DFT results

- SbAs3Se6 (Pm): r2SCAN+rVV10 crystallographic density Dx 5.46 g cm⁻³, energy relative to competing phases 34 meV per atom, cohesive energy per atom 2.96 eV atom⁻¹
- RbPbF3 (Pnma): r2SCAN crystallographic density Dx 5.73 g cm⁻³, energy relative to competing phases 39 meV per atom, cohesive energy per atom 3.90 eV atom⁻¹
- CsNa2AuTe2 (I4/mmm): r2SCAN crystallographic density Dx 4.42 g cm⁻³, energy relative to competing phases 22 meV per atom, cohesive energy per atom 2.76 eV atom⁻¹
- Ba3Ga2O5Cl2 (I4/mmm): r2SCAN+rVV10 crystallographic density Dx 5.80 g cm⁻³, energy relative to competing phases 68 meV per atom, cohesive energy per atom 5.14 eV atom⁻¹